r2SCAN+rVV10 gives the etch step ClF(g) → Cl (on the site's own Si) + F (on the site's own Si), with the surface's Si-Si (the named bond) and Si-F parted, and Si-F formed (the first reaction of ClF near the Si-Si back bond of (*Si)3SiF) on Si(111) capped by a monolayer of F, one on each topmost Si (cell area 1.15 nm²) a F-Cl distance at the transition state (a bond that the reaction breaks) of 1.88 Å and a lower bound on the transition state's imaginary frequency of 427 cm-1.